First-principles data

With rev-vdW-DF2//r²SCAN+rVV10, we obtain for the etch step (*O)2SiF(OH) + HF(g) + HF(g) → (*O)SiF2(OH) + *OH + HF(g) (HF breaking the Si-O back bond, with a second HF as the proton's relay) on a-SiO₂ surface, OH coverage 4.1 nm⁻² (at a site where one Si atom starts bonded to F at 1.59, O at 1.59, O at 1.61, O at 1.63 Å, 1.45 nm² cell) (remark: not checked against measurements; a better way to the gas may need less; one patch of a glass that a learned potential made; one site of one small amorphous model; the reference surface relaxed to a lower form; the surface is metastable, as it has a lower form) a desorption energy of the gaseous product of 0.66 eV. With HSE06 on r²SCAN+rVV10 geometries, we obtain for (In, Ta)-codoped t-ZrO₂ (P42/nmc) with dopants on 3.12% and 3.12% of cation sites, respectively (stress-free, one quasi-random Zr30InTaO64 cell) (remark: not checked against measurements) a theoretical band gap (counting any defect levels) of 5.6 eV. With HSE06 (relaxed in HSE06), we obtain for H interstitial in amorphous In-Ga-Zn-O (In:Ga:Zn = 4:2:3) (mean over samples) (remark: a learned potential made the glass; not checked against measurements; the RPA puts such levels lower in energy) a transition level below conduction band (+1/-1, between each charge's most stable site, counting only the hydride at -1) of -0.92 eV. With r²SCAN, we obtain for Ni diffusion via vacancies in Rh [Fm3̄m] (on Rh's site, paired with a vacancy of Rh) (remark: not checked against measurements) a migration barrier (in all three dimensions) of 1.63 eV, a top of the highest hop in which the guest moves (above the lowest guest-vacancy pair) of 1.16 eV and a solute-vacancy binding energy (positive if they attract) of 0.01 eV.